ωB97M-V/SMD//B3LYP-D4 with 12 explicit outer waters gives [GaCl(H2O)5]²⁺(aq) (octahedral, singlet) a total intrinsic atomic orbital charge on the outer waters of 0.75 e.

ωB97M-V/SMD//B3LYP-D4 with 12 explicit outer waters gives [Pt(NH3)2(H2O)2]²⁺(aq) (square planar, singlet) a total intrinsic atomic orbital charge on the outer waters of 0.45 e.

ωB97M-V/SMD//B3LYP-D4 with 12 explicit outer waters gives aqueous [Ru(NH2OH)2(H2O)4]³⁺ (octahedral, doublet, ligand bound by 1 O on N and 1 amine N, protonated at O on N and amine N; ligand, in any protonation state: hydroxylamine) a total intrinsic atomic orbital charge on the outer waters of 0.79 e.

ωB97M-V/SMD//B3LYP-D4 with 12 explicit outer waters gives [Zn(C3H2O4)2(H2O)]2− in water (trigonal bipyramidal, singlet, ligand bound by 4 carboxyl O; ligand, in any protonation state: malonate) a total intrinsic atomic orbital charge on the outer waters of -0.44 e.

ωB97M-V/SMD//B3LYP-D4 with 12 explicit outer waters gives the [Cu(C3H6NO2)(H2O)4]⁺ cation in water (octahedral, doublet, ligand bound by 1 amine N and 1 carboxyl O; ligand, in any protonation state: β-alaninate) a total intrinsic atomic orbital charge on the outer waters of 0.22 e.

ωB97M-V/SMD//B3LYP-D4 with 12 explicit outer waters predicts that aqueous-phase [TiCl4(H2O)2] (octahedral, singlet) has a total intrinsic atomic orbital charge on the outer waters of 0.34 e.

ωB97M-V/SMD//B3LYP-D4 with 12 explicit outer waters gives aqueous-phase [Si(C9H6NO)(OH)3] (trigonal bipyramidal, singlet, ligand bound by 1 phenolic O and 1 ring N; ligand, in any protonation state: 8-hydroxyquinolinate) a total intrinsic atomic orbital charge on the outer waters of -0.05 e.

ωB97M-V/SMD//B3LYP-D4 with 12 explicit outer waters predicts that [Ni(C2H8N2)2(H2O)2]²⁺(aq) (octahedral, triplet, ligand bound by 4 amine N; ligand, in any protonation state: ethylenediamine) has a total intrinsic atomic orbital charge on the outer waters of 0.20 e.

ωB97M-V/SMD//B3LYP-D4 with 12 explicit outer waters gives the monoanion [AsOCl(OH)]⁻ in water solution (trigonal pyramidal, singlet) a total intrinsic atomic orbital charge on the outer waters of -0.23 e.

ωB97M-V/SMD//B3LYP-D4 with 12 explicit outer waters predicts that aqueous-phase [MoF2(OH)(H2O)3] (octahedral, quartet) has a total intrinsic atomic orbital charge on the outer waters of 0.09 e.

ωB97M-V/SMD//B3LYP-D4 with 12 explicit outer waters gives aqueous [Pb(NH2OH)(OH)(H2O)2]⁺ (seesaw, singlet, ligand bound by 1 amine N, protonated at O on N; ligand, in any protonation state: hydroxylamine) a total intrinsic atomic orbital charge on the outer waters of 0.14 e.

ωB97M-V/SMD//B3LYP-D4 with 12 explicit outer waters gives the [VO2(C4H6O6)(H2O)3]⁺ cation in water (octahedral, singlet, ligand bound by 1 carboxyl O, protonated at alcohol O ×2 and carboxyl O ×2; ligand, in any protonation state: L-tartrate) a total intrinsic atomic orbital charge on the outer waters of 0.50 e.

ωB97M-V/SMD//B3LYP-D4 with 12 explicit outer waters predicts that [GaBr(H2O)5]²⁺(aq) (octahedral, singlet) has a total intrinsic atomic orbital charge on the outer waters of 0.80 e.

ωB97M-V/SMD//B3LYP-D4 with 12 explicit outer waters gives the monoanion [CdCl2(OH)(H2O)2]⁻ in water solution (trigonal bipyramidal, singlet) a total intrinsic atomic orbital charge on the outer waters of -0.29 e.

ωB97M-V/SMD//B3LYP-D4 with 12 explicit outer waters predicts that the aqueous [Fe(CH5N)(H2O)5]³⁺ ion (octahedral, sextet, ligand bound by 1 amine N; ligand, in any protonation state: methylamine) has a total intrinsic atomic orbital charge on the outer waters of 0.87 e.

ωB97M-V/SMD//B3LYP-D4 with 12 explicit outer waters predicts that aqueous-phase [TaBr(OH)4(H2O)] (octahedral, singlet) has a total intrinsic atomic orbital charge on the outer waters of 0.26 e.

ωB97M-V/SMD//B3LYP-D4 with 12 explicit outer waters gives aqueous [Ce(C2H4NO2)(H2O)7]²⁺ (tricapped trigonal prismatic, doublet, ligand bound by 2 carboxyl O; ligand, in any protonation state: glycinate) a total intrinsic atomic orbital charge on the outer waters of 0.37 e.

ωB97M-V/SMD//B3LYP-D4 with 12 explicit outer waters gives the [Co(C6H4NO2)(H2O)4]⁺ cation in water (octahedral, quartet, ligand bound by 1 carboxyl O and 1 ring N; ligand, in any protonation state: picolinate) a total intrinsic atomic orbital charge on the outer waters of 0.30 e.

ωB97M-V/SMD//B3LYP-D4 with 12 explicit outer waters predicts that aqueous [Zr(C2H4NO2)(OH)3(H2O)] (octahedral, singlet, ligand bound by 1 amine N and 1 carboxyl O; ligand, in any protonation state: glycinate) has a total intrinsic atomic orbital charge on the outer waters of -0.10 e.

ωB97M-V/SMD//B3LYP-D4 with 12 explicit outer waters predicts that [VF(H2O)5]²⁺(aq) (octahedral, triplet) has a total intrinsic atomic orbital charge on the outer waters of 0.81 e.

ωB97M-V/SMD//B3LYP-D4 with 12 explicit outer waters predicts that [RuF2(OH)4]2− in water (octahedral, triplet) has a total intrinsic atomic orbital charge on the outer waters of -0.60 e.

ωB97M-V/SMD//B3LYP-D4 with 12 explicit outer waters gives aqueous [MoO3F2(H2O)]²⁻ (octahedral, singlet) a total intrinsic atomic orbital charge on the outer waters of -0.43 e.

ωB97M-V/SMD//B3LYP-D4 with 12 explicit outer waters gives the aqueous [Ce(NH3)(OH)(H2O)7]³⁺ ion (capped square antiprismatic, singlet) a total intrinsic atomic orbital charge on the outer waters of 0.80 e.

ωB97M-V/SMD//B3LYP-D4 with 12 explicit outer waters gives the [Cu(CHO2)(H2O)5]⁺ cation in water (octahedral, doublet, ligand bound by 1 carboxyl O; ligand, in any protonation state: formate) a total intrinsic atomic orbital charge on the outer waters of 0.32 e.

ωB97M-V/SMD//B3LYP-D4 with 12 explicit outer waters predicts that aqueous [Co(SO3)(H2O)5] (octahedral, quartet, ligand bound by 1 O; ligand, in any protonation state: sulfite) has a total intrinsic atomic orbital charge on the outer waters of -0.04 e.

ωB97M-V/SMD//B3LYP-D4 with 12 explicit outer waters gives aqueous [TaOCl(OH)3(H2O)]⁻ (octahedral, singlet) a total intrinsic atomic orbital charge on the outer waters of -0.16 e.

ωB97M-V/SMD//B3LYP-D4 with 12 explicit outer waters gives aqueous-phase [Sb(NH2OH)(OH)3] (seesaw, singlet, ligand bound by 1 amine N, protonated at O on N; ligand, in any protonation state: hydroxylamine) a total intrinsic atomic orbital charge on the outer waters of -0.19 e.

ωB97M-V/SMD//B3LYP-D4 with 12 explicit outer waters gives aqueous [TiOF3(OH)]²⁻ (square pyramidal, singlet) a total intrinsic atomic orbital charge on the outer waters of -0.50 e.

ωB97M-V/SMD//B3LYP-D4 with 12 explicit outer waters predicts that aqueous [CoBr(H2O)5]⁺ (octahedral, quartet) has a total intrinsic atomic orbital charge on the outer waters of 0.38 e.

ωB97M-V/SMD//B3LYP-D4 with 12 explicit outer waters gives the monoanion [CrF(OH)3(H2O)2]⁻ in water solution (octahedral, quartet) a total intrinsic atomic orbital charge on the outer waters of -0.45 e.

ωB97M-V/SMD//B3LYP-D4 with 12 explicit outer waters gives aqueous [Fe(C2H8N2)(OH)(H2O)3]²⁺ (octahedral, sextet, ligand bound by 2 amine N; ligand, in any protonation state: ethylenediamine) a total intrinsic atomic orbital charge on the outer waters of 0.41 e.

ωB97M-V/SMD//B3LYP-D4 with 12 explicit outer waters gives the monoanion [Co(C4H3O6)(H2O)3]⁻ in water solution (octahedral, quartet, ligand bound by 1 alcohol O, 1 alcohol OH and 1 carboxyl O, protonated at coordinated alcohol O; ligand, in any protonation state: L-tartrate) a total intrinsic atomic orbital charge on the outer waters of -0.32 e.